Computed values

At the GGA-PBEsol level, GaRhHf2 [P4/mmm] shows a density of states within about 0.2 eV of the Fermi energy of 0.806 states/eV per atom, a mean Fermi speed of 4.091 10⁵ m/s, an elastic stiffness constant C11 of 169.7 GPa, an elastic stiffness constant C12 of 169.9 GPa, an elastic stiffness constant C13 of 130.0 GPa and an elastic stiffness constant C33 of 185.5 GPa.
According to r²SCAN, Ti2V3C4 [C2/m] (at 8 GPa) has a lowest zone-center optical phonon frequency (negative if imaginary) of 231.3 cm⁻¹.
According to r²SCAN, AgPdO2 [C2/m] has an average volume per atom of 14 Å^3/atom.
At the r²SCAN level, GaBiO3 [R3c] (remark: doubtful) shows a lattice thermal conductivity in the c direction at 300 K of 4.681 W m-1 K-1.
At the r²SCANh level, Al2NP [P3m1] (ε_biax = -0.5% in the (0001) plane) shows a theoretical E_g (direct) of 0.682 eV.
According to r²SCAN, AgHg3 [Cmmm] has a mass density of 13.19 g/cm3, a ⟨d_NN⟩ of 2.922 Å, a lattice parameter a of 5.845 Å, a unit cell dimension b of 7.750 Å, a c of 3.944 Å and a mean distance between the mercury site and the 12 closest atoms of 3.218 Å.
At the DD-RSH-CAM level, W2InCuO8 [C2/c] shows a theoretical energy gap of 3.1 eV.
According to GW (G0W0 from r²SCAN), K3GeSe3 [C2/m] (biaxially strained by -3.6% in the (010) plane, cell otherwise fixed) has a theoretical E_g (direct) of 3.878 eV.
At the CHGNet 0.3.0 (machine-learned potential) level, SnPdLa [P-62m] (+1.5% [11-20] uniaxial strain) (remark: without LO-TO splitting) shows a highest-frequency Γ mode without LO–TO splitting of 101 cm⁻¹.
According to GGA-PBEsol, InPt3 [P63/mmc] has a density of states within about 0.2 eV of the Fermi energy of 0.829 states/eV per atom and an E − E(Pm-3m) of 48.92 meV/atom.
According to r²SCAN+SOC, Zn3Au4Sc [P4/mmm] has a density of states within about 0.2 eV of the Fermi energy of 0.320 states/eV per atom.
According to HSE06, Sr6Te4SSe [C2/m] has a direction-averaged hole mass m_h (harmonic mean) of 0.394 m0 and a ΔH_mix relative to Sr6S5Se (C2/m) and Sr6Te5Se (C2/m) of 23.81 meV/atom.